[r²SCAN] HfTi2Ga2(100) surface (P4/mbm), 10.8 Å film: ⟨dNN⟩ = 2.654 Å, vertical distance between the film's topmost and bottommost nuclei = 9.540 Å, shortest interatomic distance = 2.549 Å
[rev-vdW-DF2] LaIrIn2(001) surface (Cmcm), 12.2 Å film (remark: doubtful: it includes the strain energy of another functional's geometry): E_surf = 1.18 J/m²
[HISS] Y6BiSe5(010) surface (C2/m), 12.3 Å film: average DOS within approximately ±0.2 eV of the Fermi level = 0.347 states/eV per atom
[HSEsol] Ba5Mg4Ga, slab model of the (110) surface, about 9 Å thick ({110} on the underlying cubic axes), with Ge for the outermost Ga: average DOS within approximately ±0.2 eV of the Fermi level = 0.819 states/eV per atom
[PBEsol] ZrRh5Al4, (101) film, about 9 Å thick (on the ordered crystal's own axes), with Mg for the outermost Al: average DOS within approximately ±0.2 eV of the Fermi level = 0.480 states/eV per atom
[SOGGA] Hf3ZrS2Se6 (Cm), neutral Se monovacancy (site 2 of 4), 36-atom cell: computed widest band gap in the vicinity of the Fermi level = 0.756 eV, computed HOMO-LUMO energy gap ΔEHL = 0.000 eV
[TM] CdHg4SeTe4 (Imm2) (remark: doubtful: it includes the strain energy of another functional's geometry): formation enthalpy = -0.12 eV per atom
[r²SCAN+rVV10] BeHg2Te3 (Cmc21), (100) surface, 19.6 Å film: CBM depth below vacuum = 3.97 eV
[MVS] low-temperature chromium triiodide, nanosheet, 1 layer: largest local spin magnetic moment μ_spin = 3.329 Bohr magnetons
[PET-MAD-S 1.6 (machine-learned potential)] Hf6VAs2(10-10) surface (P-62m), 19.1 Å film: E_surf = 1.64 J/m²
[HSE06] orthorhombic lanthanum disulfide, O dopant on a S site (site 2 of 3), 1 in 32: computed widest band gap in the vicinity of the Fermi level = 1.286 eV, computed HOMO-LUMO energy gap ΔEHL = 1.286 eV
[PBEsol] Cs2OsO2F4 (I4/mmm), N dopant on an O site, 1 in 8: net spin magnetization integrated over the cell = 1 Bohr magnetons